First-principles data

the aqueous cleavage of the Ge-Ge bond of Ge(GeH3)(OH)2-GeH3 (a cluster model of germanium) by F⁻ (1 further explicit water, etchant at 1 mol/L, associative path) was studied in ωB97M-V/C-PCM//B3LYP-D4 (remark: this method missed its lab check; the change with temperature is unreliable; with so few waters the barrier may be far off; ωB97M-V's barriers for Ge and SiGe are far above those from measured etch rates), where its log10 of the pseudo-first-order Eyring rate constant per bond in s⁻¹ at 80 °C and 1 mol/L etchant equals 1.4.

the splitting of the silicon–bromine bond of Si(SiH$_3$)$_3$–Br (a cluster mimicking silicon etched with a halogen) by OH⁻ in water (direct reaction in 1 M etchant without forming an adduct, 4 extra explicit solvent waters) was studied in PBE0-D3(BJ)/SMD//B3LYP-D4 (remark: this method missed its lab check; the change with temperature is unreliable; rough, as its top isn't a saddle), where its log10 of the pseudo-first-order Eyring rate constant per bond in s⁻¹ at 80 °C and 1 mol/L etchant equals 6.1.